According to r2SCAN+rVV10, RbYO2 (P63/mmc) has an average volume per atom of 17 Å^3/atom.